compound  space group  method  static relative permittivity
BaSeO3  Cc  r2SCAN  11.8
BC3N3O5Sr2  R3  HSE06  9.1
CaMgO4Zn2  Cmc2_1  r2SCAN  7.8
O6Pb2TeTi  R3  HSE06  38.9